When the gas-phase reaction Ga(OtBu) → Ga + OtBu is calculated with a collision-limit estimate on CCSD(T)//PBE0-D3(BJ) (remark: not checked against measurements), the log10 of an upper bound on the high-pressure rate constant in s⁻¹ (200 °C) is -29.1, the log10 of an upper bound on the high-pressure rate constant in s⁻¹ (300 °C) is -21.2 and the log10 of an upper bound on the high-pressure rate constant in s⁻¹ (400 °C) is -15.6. We ran a collision-limit estimate on ωB97M-V//PBE0-D3(BJ) on the gas-phase reaction PtI2 → PtI + I (remark: not checked against measurements; spin-orbit coupling is treated only roughly; the program warned about an electronic state) and found that its log10 of an upper bound on the high-pressure rate constant in s⁻¹ (200 °C) is -5.9, its log10 of an upper bound on the high-pressure rate constant in s⁻¹ (300 °C) is -1.9 and its log10 of an upper bound on the high-pressure rate constant in s⁻¹ (400 °C) is 1.0.